First-principles data

r2SCAN gives V_{Si}–Ga_{Si} in zinc-blende SiGe (ordered alloy, total magnetic moment 0 μB for q = +1 and 1 μB for q = 0) (remark: the same atoms are lower as another defect; one charge would lose its carrier to a band; such values missed their lab check) an E_rel (q = +1, from the q = 0 geometry) of 0.05 eV, a S (q = +1, from the q = 0 geometry) of 7.7, an effective vibrational energy ħΩ of the charge +1 state along the +1/0 configuration coordinate of 6 meV, an E_rel (q = 0, from the q = +1 geometry) of 0.08 eV, a S (q = 0, from the q = +1 geometry) of 12 and an effective vibrational energy ħΩ of the charge 0 state along the +1/0 configuration coordinate of 6 meV.
HSE06 predicts that Ti on Al's site in YAl3N4 (Cm) (an ordered alloy, on the 2a site with 4 N neighbours at a mean 1.95 Å) (remark: less sure for a partly filled d or f shell; the host's gap may be too narrow; this method missed its lab check) has a donor level (+1/0) above Ev of 2.96 eV and a donor level (+1/0) below Ec of 0.78 eV.
r2SCAN-D4/SMD//B3LYP-D4 predicts that the attack of HF(aq) that breaks the Si–N bond of Si(NH2)F2-N(SiH3)2 (a cluster representing silicon nitride) (explicit solvation by 3 further H2O, 1 mol dm⁻³ etchant, by an associative mechanism) (remark: this method missed its lab check) has a relative Gibbs energy of intermediate 3 (adduct, 25 °C, separated reactants = 0) of -63.3 kJ mol⁻¹, a fourth transition-state free energy with respect to infinitely separated reactants (silicon–nitrogen bond cleavage, 25 °C) of -44.4 kJ mol⁻¹ and a G_rel of the product complex (25 °C, reference: infinitely separated reactants) of -77.5 kJ mol⁻¹.
rev-vdW-DF2//r2SCAN+rVV10 gives the reaction O-H* + SiH2I2 → O-SiH2I* + HI on SiOCH, modeled as methylated amorphous SiO2 with 2.8 Si-CH3 and 1.4 OH per nm² (cell footprint 1.45 nm²) (remark: r2SCAN+rVV10 missed its lab check on barriers; one patch of a glass that a learned potential made; the slab may have a lower form) an activation barrier from the adsorbed state of 0.89 eV and a transition-state energy relative to the separated reactants of 0.33 eV.
HSE06 gives Zn_{La} in A-La2O3 (spin-polarized, total moment 1 μB at charge state -2 and 0 μB at charge state -3) (remark: one charge is never the lowest (negative U)) a triple acceptor level (−2/−3) above Ev of 4.22 eV and a triple acceptor level (−2/−3) below Ec of 1.01 eV.
ωB97M-V//ωB97X-D3(BJ) predicts that gaseous Rh(iPr-amd)(CO)2 (name: dicarbonyl(N,N'-diisopropylacetamidinato)rhodium) has an RMS radius of the excess-electron orbital in the relaxed anion of 2.1 Å.
r2SCAN-D4//PBE0-D3(BJ) predicts that the gas-phase reaction WOCl4 + SiH4 → W(O)HCl3 + SiH3Cl (remark: not checked against measurements) has a ΔH‡ (298 K), one step, relative to separated reactants of 82.3 kJ mol⁻¹.
r2SCAN-D4//ωB97X-D3(BJ) predicts that the gas-phase dissociation Sn(OH)(dmamp) → Sn(dmamp) + OH (dmamp: 1-dimethylamino-2-methyl-2-propoxo) (remark: not checked against measurements) has an energy required to break the bond at T = 0 K of 4.09 eV.
PBEsol gives H_{i} in theta-Al2O3 (C2/m) (in the lowest-energy configuration along its migration path) (remark: not checked against measurements) a minimum eigenvalue of the elastic dipole tensor P(q = -1), electron chemical potential at the VBM (positive for a defect that expands the host) of 2.4 eV, an intermediate principal value of the elastic dipole tensor (positive = expansive) for charge state -1, Fermi level at the VBM of 6.6 eV and a largest elastic dipole eigenvalue at charge -1, Fermi energy at the valence-band maximum (positive if the lattice expands) of 11.6 eV.
r2SCAN gives Cl interstitial in amorphous In-Ga-O (In:Ga = 3:1) (charge -1, as a chloride ion, with Cl bonded to In at 2.58 Å, In at 2.63 Å, In at 2.69 Å, In at 2.95 Å) (remark: a learned potential made the glass) a maximum harmonic wavenumber ν̃_max of the defect atoms, host held fixed of 244 cm^-1 and a Bader charge on that Cl atom of -0.66 e.
RPBE//r2SCAN+rVV10 gives the reaction Zr* + F* + Hacac(g) → Zr(acac)* + HF(g) at a top Zr atom (originally bonded to 6 F) on β-ZrF4(-111) (1.80 nm² cell) (remark: not checked against measurements) a reaction energy of the ligand's uptake of 0.26 eV.
r2SCAN+rVV10 gives the ligand transfer O* + NbCl5 → O-NbCl4* + Cl*, which hands Cl to a top Zn atom (originally bonded to 3 O) on bare wurtzite ZnO(10-10) (1.34 nm² cell) (remark: not checked against measurements; a higher saddle may lie on the way) an activation energy from the adsorbed state of 0.19 eV, a transition-state energy relative to the separated reactants of -3.72 eV and a reverse barrier of 0.35 eV.
r2SCAN+rVV10 predicts that the reaction CoCp2 → C10H9Co* + H* (by C-H scission; CoCp2 = bis(cyclopentadienyl)cobalt) on Cu2O(100) with a bridging OH density of 5.6 nm⁻², as a model of the native oxide on Cu (cell footprint 1.43 nm²) has a transition-state Bader charge of the reacting Cu atom of 0.54 e, a transition-state Bader charge of the reacting O atom of -1.17 e, a transition-state Bader charge of the reacting C atom of -0.37 e and a transition-state Bader charge of the reacting H atom of 0.36 e.
PBEsol ΔSCF on r2SCAN+rVV10 geometries gives a Si atom (bonded to 3 H and N) of intact adsorbed SiH3(NMe2) on bare (100)-oriented silicon surface with asymmetric dimers in a primitive (2×2) pattern (areal coverage of 0.85 per square nanometer) (remark: not checked against measurements; at best metastable, as a reacted form is lower) a core-level Si 2p3/2 binding-energy shift (relative to Si bonded to 3 H and N in gaseous SiH3(NMe2)) of -0.58 eV.
LAK ΔSCF on r2SCAN geometries gives an O atom (bonded to 2 Ti at 2.12 to 2.32 Å and 2 Zr at 2.13 to 2.17 Å; 2.9 Å from the defect's centre; 1.6 Å into the orthorhombic Hf0.5Zr0.5O2 from the electrode's outer plane that the polarization points towards) at Al on Ti's site (in the electrode's outer plane that the polarization points towards) in a stack of o-Hf0.5Zr0.5O2 layer with a TiN(111) electrode on each side (remark: atoms' shifts narrowly missed their lab check; one small model of the interface; includes a wider rearrangement of the stack; atoms move off their sites; the stack's own moments are left out; the shift's zero is unsure by a few tenths of an eV) a core-level O 1s binding-energy shift (relative to the mean line 3 to 5.5 Å from the metal in the orthorhombic Hf0.5Zr0.5O2 without the defect) of -0.61 eV.
LC-ωPBE-D3(BJ)/SMD//B3LYP-D4 with no outer waters predicts that the aqueous conversion of [Bi(NH3)4(H2O)4]³⁺ (distorted dodecahedral, singlet) to [Bi(NH3)4]³⁺ (seesaw, singlet) (liquid water as the balancing species) (remark: not checked against measurements) has a standard Gibbs energy difference (products − reactants) at 25 °C of -5.4 kJ mol⁻¹.
transition-state theory on ωB97M(2)//PBE0-D3(BJ) gives the gas-phase reaction Ti(vinyl)(OMe)3 → TiH(OMe)3 + C2H2 (remark: not checked against measurements) a log10 k∞ (s⁻¹) at 200 °C of -9.4, a log10 k∞ (s⁻¹) at 300 °C of -5.4 and a log10 k∞ (s⁻¹) at 400 °C of -2.5.
ωB97M-V/C-PCM//B3LYP-D4 predicts that the wet-chemical oxidation of the silicon–germanium bond in Si(OH)3–GeH3 (SiGe cluster model) by aqueous peracetic acid (3 extra explicit H2O, [etchant] = 1 M, multistep oxidation pathway) (remark: this method missed its lab check) has a reactant-complex free energy at 25 °C, referenced to the free reactants of 18.3 kJ mol⁻¹, a relative Gibbs energy of TS1 (Si-O bond forming and H transfer, 25 °C, separated reactants taken as zero) of 102.0 kJ mol⁻¹, a G(first intermediate, adduct) − G(separated reactants) at 25 °C of 72.9 kJ mol⁻¹, a G_rel of intermediate 2 (adduct, 25 °C, reference: reactants at infinite separation) of 47.2 kJ mol⁻¹, a Gibbs energy of the third transition state relative to the separated reactants (Ge-O forms, Si-Ge breaks, O-O breaks and H transfer, 25 °C) of 79.4 kJ/mol and a G_rel of the product complex (25 °C, reference: infinitely separated reactants) of -455.7 kJ mol⁻¹.
HSE06-D3(BJ)//r2SCAN+rVV10 gives the reaction [C5H7O2]* + MoCp2H2 → H* + [C5H7O2]MoH(C5H5)2 (MoCp2H2 = bis(cyclopentadienyl)dihydridomolybdenum) at a full inhibitor layer of acetylacetone (enol) (bound by Hacac + NH2* → C5H7O2* + NH3; 3.4 per nm²) on a-Si3N4 with 4.3 NH2/nm² and 4.3 NH/nm² (cell footprint 1.16 nm²) (remark: not checked against measurements; a structure isn't fully relaxed; from a constrained structure, not a true saddle; its edge-sharing tetrahedra may be unusually reactive; one patch of a glass that a learned potential made; the slab has a lower form) a transition-state energy relative to the separated reactants of 5.82 eV and an activation barrier from the adsorbed state of 6.52 eV.
optB88-vdW//rev-vdW-DF2 predicts that AlH(N(CH3)2)/Al3Sc(111) (Al/Sc termination) (remark: the same calculation in rev-vdW-DF2 missed its lab check) has a formation energy referenced to solid Al and gas-phase CH4, NH3 and H2 of 0.41 eV.
binary-encounter-Bethe (BEB) theory on Hartree-Fock orbitals with an ωB97M-V threshold predicts that gaseous GaMe2(OCH2CF3) (name: dimethyl(2,2,2-trifluoroethoxo)gallium) (remark: not checked against measurements) has a peak electron-impact total ionization cross section (TICS) of 16.0 Å² and an energy of the electron-impact ionisation cross-section maximum of 94 eV.
HSE06 on r2SCAN geometries gives an In atom (bonded to 6 O at 2.09 to 2.63 Å) in amorphous InGaZnO4 (cooled at 3 K/ps) (defect-free, quenched sample 8) (remark: such values missed their lab check, which had only other elements; a learned potential made the glass) a C_Q (e²qQ/h) of ¹¹⁵In of -259 MHz.
LAK on r2SCAN geometries predicts that an O atom (neighbours Ga at 1.91 Å (which has 3 O), Zn at 2.11 Å (4 O), In at 2.12 Å (5 O), In at 2.31 Å (6 O); 2.36 Å from the defect) at an O vacancy (charge 0; the missing O was bonded to 1 In, 1 Ga and 1 Zn; nearest metals Ga at 1.4 Å, In at 1.8 Å, Zn at 2.4 Å, Zn at 3.2 Å and Zn at 3.3 Å) in amorphous multicomponent oxide with In, Ga and Zn cations in a mole ratio of 1:1:2 (remark: such values missed their lab check; a learned potential made the glass; the sign means little, as η is near 1) has a C_Q(¹⁷O) of 3.13 MHz and a ηQ of 0.94.
r2SCAN+rVV10 predicts that Si-doped Pca21 HfO2, 12.5% of cation sites, with (100)-layered dopants occupying adjacent cation planes in sequence (σ = 0, Hf28Si4O64 simulation cell, monodomain, direction 1 = longest axis, direction 3 = +P defined from the fluorite structure) has a clamped-ion piezoelectric stress constant e33 of 0.47 C m⁻², an e33 (internal-strain contribution) of -1.70 C m⁻² and an unrelaxed-ion elastic constant C33 of 462 GPa.
r2SCAN-D4//PBE0-D3(BJ) gives the gas-phase reaction Ti(OMe)3(OtBu) → Ti(OMe)3 + OtBu (remark: not checked against measurements) a bond dissociation enthalpy at 298 K of 405.7 kJ mol⁻¹.
PBEsol predicts that Ru substituting for Ni at the Σ9 (221)[1-10] symmetric tilt grain boundary in CsCl-type NiAl (one solute atom per 0.74 nm²) (remark: not checked against measurements; the cut leaves faces that lie above the crystal's plain ones) has a solute-induced change in the work of separation per solute atom in the Rice-Wang model, solute staying where cleavage leaves it (negative = embrittling) of 0.52 eV.
r2SCAN+rVV10 predicts that a shorted PbTiO3-based FeCAP (P4mm phase, (001) orientation) with Pt(001) electrodes (17 cation planes thick, ending in TiO2, fcc Pt strained to fit the film, abrupt single-domain model, with Zr in place of all the outermost cations at its top interface) (remark: not checked against measurements; a band edge is near the Fermi level in r2SCAN+rVV10, so carriers may spill into the film; such voltages were far off in lab checks, mostly with the wrong sign) has a V_built-in (top-electrode minus bottom-electrode electron barrier, zero electric displacement) of 0.34 V.
scalar-relativistic r2SCAN gives the Zr + Ta system (two neutral atoms in free space) (lowest state found, E(AB) − E(A) − E(B)) (remark: not checked against measurements; r2SCAN's free Zr atom has a configuration that isn't the lowest in CCSD(T); lacks spin-orbit coupling, which matters here) an energy relative to the separated atoms at R = 1.1 Å of 132.8 eV, an energy relative to the separated atoms at R = 1.2 Å of 81.98 eV, an energy relative to the separated atoms at R = 1.3 Å of 49.81 eV, an energy relative to the separated atoms at R = 1.4 Å of 29.28 eV, an energy relative to the separated atoms at R = 1.5 Å of 16.29 eV and an energy relative to the separated atoms at R = 1.6 Å of 8.236 eV.
ωB97M-V//ωB97X-D3(BJ) predicts that VOCl3 + BH3 → VH(BH2O)Cl3 (addition, gas phase) (remark: not checked against measurements) has a H(products) − H(reactants) at 298 K of -33.1 kJ mol⁻¹, a Gibbs free energy of reaction at 100 °C and 1 bar of 12.6 kJ mol⁻¹, a Gibbs free energy of reaction at 200 °C and 1 bar of 25.4 kJ mol⁻¹, a Gibbs free energy of reaction at 300 °C and 1 bar of 38.1 kJ mol⁻¹ and a Gibbs free energy of reaction at 400 °C and 1 bar of 50.7 kJ mol⁻¹.
r2SCAN predicts that Ga hopping between interstitial positions in magnesium oxide MgO (path: the lowest for long-range travel, charge +3) (remark: a rival form or path lies close; not checked against measurements) has an activation volume for migration (positive when the barrier increases with pressure) of 0.7 Å^3, a lowest slope of migration energy vs. tensile biaxial strain in the (001) plane among hop orientations of -321 meV/%, a highest slope of migration energy vs. tensile biaxial strain in the (001) plane among hop orientations of 146 meV/%, a minimum strain derivative of the migration barrier over orientations, uniaxial stress along [110] (tensile strain positive) of -160 meV/% and a highest change in migration barrier per unit tensile strain over all orientations, uniaxial stress along [110] of 69 meV/%.
PBEsol gives Hf0.5Zr0.5O2 (polar orthorhombic, Pca2_1) co-doped with Ga on 6.25% and Sc on 6.25% of cation sites, with charge-compensating vacancies on 3.12% of the O sublattice (fully relaxed, one Hf14Zr14Ga2Sc2O62 special quasirandom structure (SQS), single-domain, x_1 along the long axis and x_3 along P, with P referenced to fluorite) (remark: not checked against measurements; a more distorted form of the stress-free polar phase is lower) a piezoelectric constant e33 of -1.68 C m⁻², a piezoelectric constant e31 of -1.88 C m⁻², a piezoelectric constant e32 of -1.72 C m⁻², a piezoelectric constant e15 of -0.22 C m⁻² and a piezoelectric constant e24 of 0.56 C m⁻².
rev-vdW-DF2 predicts that the Si-terminated tetragonal WSi2(112) surface with one Si atom at 4.4 Å depth replaced by Pt has a vertical offset of Pt above the highest atoms of the clean substrate of -4.29 Å, a displacement Δr of Pt from its nominal lattice site of 0.16 Å, a Pt–Si nearest-neighbour distance of 2.52 Å, a Pt–W nearest-neighbour distance of 2.65 Å, a Bader charge on Pt of -1.12 e and a maximum relaxation distance of any host atom of 0.35 Å.